Calculated properties

formula & case & method & remark & initial-state ΔBE(O 1s) vs. the O mean in the defect-free film [eV] & initial-state O 1s core-level shift (CLS) from the same atom's binding energy in the pristine structure [eV] \\
\hline
low-density a-InGaZnO$_4$ (ρ = 5.53 g/cm³) & O atom (bonded to 1 In, 1 Ga and 1 Zn; to 2 In, 1 Ga and 1 Zn without the defect; 3.38 Å from the defect) at an O vacancy holding one H (charge -1; as H on metal; the missing O was bonded to 3 In and 1 Ga; nearest metals Zn at 1.4 Å, In at 1.8 Å, In at 2.3 Å, Ga at 3.0 Å and Ga at 3.5 Å) & r²SCAN & not checked against measurements; a learned potential made the glass; metals trap two of the electrons, and in HSE06 such forms are almost never as stable as charge +1; includes a lasting rearrangement of the glass; without the cell's charged background, about 0.2 eV higher per unit of positive charge; with the core hole its sign may differ & 0.26 & -0.24 \\